Simulation summary

With MACE-MPA-0 (machine-learned potential), we obtain for W2Au10ZnPd3 in Amm2, No. 38 a transverse speed of sound in a polycrystal of 1.466 km/s and an elastic Debye temperature of 191.4 K.
With r²SCAN+rVV10, we obtain for the (110) face of RhNi4Al5 in P4/mmm, No. 123 (4.1 Å film) a work function of 4.9 eV.
With N12, we obtain for Hf_{Sr} in SrAuIn2Ge in I4mm, No. 107 (1 in 5) (remark: doubtful: it includes the strain energy of another functional's geometry) a substitution energy of 2.9 eV.
With GAM, we obtain for the (10-10) face of Sc3CoIn in P63/mmc, No. 194 (17.7 Å film) a calculated band gap of 0.0 eV.
With MACE-MPA-0 (machine-learned potential), we obtain for AgInSn in P2/m, No. 10 a bulk modulus of 44 GPa.
With vdW-DF3-opt2, we obtain for Mo2Co2Ni3Si8 in R3m a density of states within about 0.4 eV of the Fermi level of 0.453 states/eV per atom.
Calculations on Ba2MnO4 in I4/mmm, No. 139 with HSE06 hybrid DFT (remark: not the ground state; doubtful: it includes the strain energy of another functional's geometry) yield an energy of formation of -2.4 eV/atom.
With optPBE-vdW, we obtain for the (110) face of TaW5 in C2/m, No. 12 (12.0 Å film) a density of states within about 0.2 eV of the Fermi level of 0.665 states/eV per atom.
Calculations on the (010) face of InGaAl3P5 in Imm2, No. 44 (7.8 Å film) with HSE06 hybrid DFT yield a calculated band gap of 1.9 eV.
With DFT (PBEsol), we obtain for the (010) face of FeNi5 in Cmmm, No. 65 (15.6 Å film) a net moment of 1.0 μB/atom.
Calculations on Rb2PbSnGeSe4 in Cm, No. 8 with HSE06 hybrid DFT yield an energy of mixing from Rb2PbSn2Se4 and Rb2PbGe2Se4 in the C2/m structure of -3.156 meV/atom.
With DFT-LDA, we obtain for the (001) face of AgCu3In in P-1, No. 2 (18.2 Å film) (remark: doubtful: it includes the strain energy of another functional's geometry) a surface energy of 1.2 J/m2.
With DFT (PBEsol), we obtain for V_{S}⁰ (site 1 of 4) in Cd6ZnS7 in I-4m2, No. 119 (28-atom cell, from the pure elements) a defect formation energy of 2.6 eV.
When undoped Al0.25Ga0.25In0.5P (alloy, F-43m) is measured, the band gap is 2.25 eV (disordered alloy, at direct-indirect crossover composition). Calculations on V_{In}⁰ (site 2 of 4) in In2GaAlP4 in Pm, No. 6 (32-atom cell) with HLE17 yield a calculated widest gap near the Fermi level of 1.294 eV and a calculated gap between filled and empty levels of 0.000 eV.
Calculations on TaW2Mo2Si10 in I4/mmm, No. 139 with r2SCAN meta-GGA yield a density of states within about 0.4 eV of the Fermi level of 0.157 states/eV per atom.
Calculations on V_{Rh}⁰ in RhCu4 in I4/m, No. 87 (30-atom cell) with r2SCAN meta-GGA yield a mean outward shift of the defect site's first shell of neighbours of -0.042 Å and a largest shift of a host atom of 0.057 Å.
Calculations on Mo_{Hf} (site 2 of 3) in Hf3Ti3C2N4 in P3m1, No. 156 (1 in 12) with DFT (PBEsol) yield a density of states within about 0.4 eV of the Fermi level of 0.301 states/eV per atom.
With HSE06 hybrid DFT, we obtain for MgAuAg3 in C2/c, No. 15 a density of states within about 0.4 eV of the Fermi level of 0.235 states/eV per atom.
Calculations on H_{i}⁰ in Cu8Sb in I4/mmm, No. 139 (27-atom cell) with r2SCAN meta-GGA yield a density of states within about 0.4 eV of the Fermi level of 0.287 states/eV per atom.
With r2SCAN meta-GGA, we obtain for ordered Ta0.25Nb0.75W in I4mm, No. 107 an energy of formation of -0.1 eV/atom.
With MACE-MPA-0 (machine-learned potential), we obtain for MnAlSi in P4/nmm a shear modulus (Hill average) of 53.90 GPa, a Young's modulus (Hill average) of 140.4 GPa, an elastic constant C11 of 179.5 GPa, an elastic constant C12 of 54.59 GPa, an elastic constant C13 of 95.26 GPa and an elastic constant C33 of 256.0 GPa.
With SG4, we obtain for Mg4Pt2InAl in P-6m2, No. 187 (remark: doubtful: it includes the strain energy of another functional's geometry) an energy of formation of -0.6 eV/atom.
Calculations on Zn_{Al} (next to 3 As and 1 P) in Al2BPAs2 in P3m1, No. 156 (1 in 8) with mBEEF (remark: doubtful: it includes the strain energy of another functional's geometry) yield a substitution energy of 1.3 eV.
With MACE-MPA-0 (machine-learned potential), we obtain for CaSn4O9 in C2, No. 5 an energy of formation of -1.9 eV/atom.
With MS-PBEl, we obtain for the (100) face of SrRu2GeAs in I4mm, No. 107 (6.3 Å film) a work function of 3.8 eV.
With rVV10, we obtain for V2CS2 in P-3m1, No. 164 a density of states within about 0.2 eV of the Fermi level of 0.346 states/eV per atom, a shear modulus (Hill average) of 48.29 GPa, a Young's modulus (Hill average) of 119.6 GPa, an elastic constant C11 of 271.1 GPa, an elastic constant C12 of 56.51 GPa and an elastic constant C13 of 23.21 GPa.
Calculations on the (11-20) surface of KMnSbI6 in P312 (3.8 Å film) with HSE06 hybrid DFT yield a net moment of 0.6 μB/atom.
Calculations on CaVAs2O8 in C2/m, No. 12 with MACE-MPA-0 (machine-learned potential) yield a shear modulus (Hill average) of 39.54 GPa, a Young's modulus (Hill average) of 97.75 GPa, a Poisson's ratio (Hill average) of 0.236, a longitudinal speed of sound in a polycrystal of 5.508 km/s, a transverse speed of sound in a polycrystal of 3.238 km/s and an elastic Debye temperature of 448.4 K.
Calculations on the (11-20) face of CdHg4Se2Te3 in R3m, No. 160 (4.5 Å film) with TASK yield an ionization energy of 5.4 eV.
Calculations on a slab cut parallel to the (110) plane of BaSrIn (about 14 Å thick) with r2SCAN meta-GGA yield a work function of 2.8 eV.
With r2SCAN meta-GGA, we obtain for Vac_{N}⁰ (next to 3 Hf, 1 N and 3 V) in HfNb2VN4 in P3m1, No. 156 (32-atom cell) a density of states within about 0.4 eV of the Fermi level of 0.362 states/eV per atom.
With r2SCAN meta-GGA, we obtain for Pd5SnAs2 in Immm a density of states within about 0.4 eV of the Fermi level of 0.473 states/eV per atom.